Calculated properties

## W-Pt compound WPt (P4/nmm)
PBEsol results
electron-phonon resistivity at 300 K: 10.8 micro-ohm cm